Calculated properties

With optB88-vdW//rev-vdW-DF2, we obtain for the splitting of surface-bound SiH2I2 into surface-bound SiH2I and I on the Co/Si-terminated (100) face of CoSi already carrying 8.5 adsorbed chlorine atoms per square nanometer (1.17 nm² cell) (remark: the same calculation in rev-vdW-DF2 missed its lab check on clean surfaces' barriers; the surface itself rearranges; the layer rearranges into a higher form than its reference, and a lower one may exist; the saddle has no imaginary mode on a rigid slab; the barrier may be too low, as DFT didn't follow the whole path) a reverse activation barrier from the separately adsorbed products of 0.93 eV.
Calculations on the reaction CuCl* → Cu* + Cl* on Al-terminated θ-CuAl2(001) precovered with 19.2 H per nm² (1.46 nm² cell) with RPBE//rev-vdW-DF2 (remark: the surface itself rearranges; the barrier may be too high, as the path starts above the reactants' lowest state; the saddle has no imaginary mode on a rigid slab; the layer rearranges into a higher form than its reference, and a lower one may exist; the saddle is mainly another motion than the bond's breaking) yield a reverse activation barrier from the separately adsorbed products of 0.84 eV.